Simulation summary

At the PET-MAD-S 1.6 (machine-learned potential) level, Ti6PtTe2 in P-62m shows a wavenumber of the lowest-lying optical phonon at the Brillouin zone centre (negative if imaginary) of 89.80 cm-1. According to DFT (PBEsol), Ga5N2P3 in Imm2 has a wavenumber of the lowest-lying optical phonon at the Brillouin zone centre (negative if imaginary) of 81.97 cm-1. At the DFT (PBEsol) level, AgFrS in Cmcm shows a wavenumber of the lowest-lying optical phonon at the Brillouin zone centre (negative if imaginary) of 24.19 cm-1. According to MACE-MPA-0 (machine-learned potential), Cr4W in I4/m has a wavenumber of the lowest-lying optical phonon at the Brillouin zone centre (negative if imaginary) of 140.7 cm-1. According to DFT (PBEsol), FeZn2 in Cmcm has a wavenumber of the lowest-lying optical phonon at the Brillouin zone centre (negative if imaginary) of 85.62 cm-1. At the DFT (PBEsol) level, NiCoRu2 in R-3m shows a wavenumber of the lowest-lying optical phonon at the Brillouin zone centre (negative if imaginary) of 103.8 cm-1. According to DFT (PBEsol), GaSrP in Pnma has a wavenumber of the lowest-lying optical phonon at the Brillouin zone centre (negative if imaginary) of 66.30 cm-1. According to SevenNet-l3i5 (machine-learned potential), Mn5V4Nb in P4/mmm has a wavenumber of the lowest-lying optical phonon at the Brillouin zone centre (negative if imaginary) of 58.24 cm-1. According to SevenNet-l3i5 (machine-learned potential), Sn2Cu3Pd4 in C2/m has a wavenumber of the lowest-lying optical phonon at the Brillouin zone centre (negative if imaginary) of 48.97 cm-1. According to BLYP, Ni3Sr2 in Immm has a wavenumber of the lowest-lying optical phonon at the Brillouin zone centre (negative if imaginary) of 98.45 cm-1. According to PET-OMat-S (machine-learned potential), CrTl2AgCl6 in C2/m has a wavenumber of the lowest-lying optical phonon at the Brillouin zone centre (negative if imaginary) of 21.39 cm-1. At the MACE-MPA-0 (machine-learned potential) level, Ag8Y3 in C2/m shows a wavenumber of the lowest-lying optical phonon at the Brillouin zone centre (negative if imaginary) of 31.03 cm-1.